Simulation summary

| Formula | Space group | Case | Theory | Remark | E_form [eV] |
|---|---|---|---|---|---|
| Cd5Hg2Se7 | P1 | neutral point defect Va_Cd (site 2 of 5), 28-atom cell, chemical potentials of the pure elements | r2SCAN+D4 | - | 3.58 |
| LiCuAl2Se4 | I-42m | neutral Cu vacancy, 32-atom cell, from the pure elements | DFT-PBEsol | doubtful | 0.79 |
| MoNb2TaW2 | Amm2 | neutral point defect Va_Mo, 24-atom cell, chemical potentials of the pure elements | DFT-PBEsol | - | 3.79 |
| HfMg2Rh4Zr | P4/mmm | neutral point defect Va_Rh, 32-atom cell, chemical potentials of the pure elements | DFT-r2SCAN | - | 2.66 |
| GaB4P4Sb | Imm2 | neutral B vacancy (site 3 of 4), 50-atom cell, from the pure elements | MACE-MPA-0 (machine-learned potential) | - | 2.00 |
| CuNi4Sc | F-43m | neutral point defect Cu_Ni, 24-atom cell, chemical potentials of the pure elements | r2SCAN+rVV10 | doubtful: it includes the strain energy of another functional's geometry | 0.08 |
| CdMgO8Zn6 | P3m1 | neutral point defect Mg_Zn (site 1 of 2), 32-atom cell, chemical potentials of the pure elements | DFT-PBEsol | - | -2.39 |
| CdSeTeZn | R3m | neutral point defect Zn_Te, 28-atom cell, chemical potentials of the pure elements | DFT-HSE06 | - | 2.63 |
| InNbO3 | - | neutral In-on-Nb antisite in a sheet, 30-atom cell, from the pure elements | DFT-HSE06 | doubtful: it includes the strain energy of another functional's geometry | 6.37 |
| As2CdRb2Sr | P-4m2 | neutral point defect Va_Rb, 24-atom cell, chemical potentials of the pure elements | MS1 | doubtful: it includes the strain energy of another functional's geometry | 2.01 |
| ZrTiCSe | P-6m2 | neutral N interstitial, 32-atom cell, from the pure elements | DFT-PBEsol | - | 1.46 |
| Nb2VW | P4/mmm | neutral vanadium-on-Nb antisite, 32-atom cell, chemical potentials of the pure elements | DFT-r2SCAN | not the ground state; doubtful | 0.15 |